amorphous In-Ga oxide (In:Ga = 3:1), O atom (bonded to 4 In; 3.38 Å from the defect) at interstitial H (charge -1; as H on metal; nearest metals In at 1.8 Å, In at 2.2 Å, In at 2.5 Å, In at 3.0 Å and In at 3.1 Å) / LAK on r2SCAN geometries (remark: such values missed their lab check; a learned potential made the glass; usually not the lowest form at this charge) / ¹⁷O quadrupole coupling C_Q (eQV_zz/h): 2.85 MHz
α-quartz SiO2 [P3221], Al on Si's site next to interstitial H, charge +1, spin 1/2, about C1 symmetry, nucleus: H with 1 O at 0.98 Å, part of the defect, 3.33 Å from the atom with the most spin / r2SCAN on HSE06 geometries (remark: HSE06, which gave the structure, may spread the hole too far) / isotropic ¹H HFCC a_iso: 0.08 MHz / ¹H dipolar hyperfine coupling T (A∥ = a_iso + 2T): 1.20 MHz / Voronoi spin population of the atom: -0.001 electrons
reaction Ga(OH)3(g) → Ga(OH)2(g) + OH(g) / PBE0-D3(BJ)//ωB97X-D3(BJ) (remark: not checked against measurements) / bond dissociation energy at 0 K: 4.16 eV
otherwise H-passivated Si(110) surface, reaction SiH3* → SiH* + H2(g) (elimination from an adsorbed fragment; the group's H leaves with one of its own H atoms) at two bonded surface atoms (Si-SiH3 and Si-H), slab model with a 1.25 nm² lateral cell / ωB97M-V//r2SCAN+rVV10 (remark: not checked against measurements) / reaction energy to the separated products: 2.25 eV / reaction energy to the adsorbed products, before desorption: 2.11 eV / energy of desorption of the gaseous product: 0.14 eV
a-Al2O3 slab with 7.2 surface OH per nm², reaction OH* + OctPO3H2 → C8H18O3P* + H2O (OctPO3H2 = octylphosphonic acid), 2.22 nm² supercell, gas pressure 10 Pa / transition-state theory on rev-vdW-DF2//r2SCAN+rVV10 (remark: this method missed its lab check on sticking probabilities; no saddle was found; one patch of a glass that a learned potential made; the path is probably at a poor site; the slab has a lower form; with estimated vibrations) / log10 of the reaction probability per impingement at T = 250 °C: 0.0
gaseous InFCl2 / rev-vdW-DF2//r2SCAN+rVV10 (remark: only r2SCAN+rVV10 has a lab check's verdict) / ΔE for 2 monomers → dimer, per dimer: -1.77 eV
a-GaZnO (Ga:Zn = 1:5), O atom (bonded to 4 Zn; 2.94 Å from the defect) at an O vacancy holding one H (charge +1; as H on metal; the missing O was bonded to 4 Zn; nearest metals Zn at 1.7 Å, Zn at 2.1 Å, Zn at 2.7 Å, Zn at 2.7 Å and Ga at 3.2 Å) / LAK on r2SCAN geometries (remark: such values missed their lab check; a learned potential made the glass) / ¹⁷O quadrupole coupling C_Q (eQV_zz/h): 1.89 MHz
arsenic incorporated substitutionally at one site in the highest atomic plane of the stepped ruthenium (10-15) surface / r2SCAN+rVV10 on rescaled rev-vdW-DF2 geometries (remark: the same calculation in rev-vdW-DF2 missed its lab check on pure metals) / energy change on replacing one ruthenium atom with arsenic drawn from gaseous AsH3 less 3/2 H2, the removed atom going to solid ruthenium: -3.25 eV / segregation energy relative to the equivalent site 3.9 Å below the surface (negative if this site is favored): -3.40 eV
C on Se's site in free-standing monolayer GeSe (puckered) / DFT-HSE06 (remark: a lower bound, as the guest's own compounds aren't counted; not checked against measurements) / neutral formation energy, Ge-rich, with C from graphite: 3.68 eV / neutral formation energy, Se-rich, with C from graphite: 4.04 eV
reaction chain-C6* → CCCCC* + C* on Si-terminated MnP-type RhSi(011) (axes b < a < c), chain-C6: a chain of bare carbon atoms / rev-vdW-DF2 (remark: not checked against measurements) / energy change of the surface reaction, each species adsorbed on its own: 1.02 eV
O dangling bond (backed by one Si) near the interface of SiO2 on Si(111), 4.2 Å into the a-SiO2 from interface 1 / HISS (remark: one site in one model; one charge is only metastable; the defect moves or rebonds away from this site; the same calculation in HSE06 missed its lab check) / E(+1/-1) − EV, with EV of Si: 1.52 eV
gas-phase ion-pair formation e⁻ + CH2=C=O → CO⁺ + CH2⁻ + e⁻, parent molecule: ketene / r2SCAN-D4//ωB97X-D3(BJ) (remark: not checked against measurements) / 0 K thermochemical limit for the reaction: 16.80 eV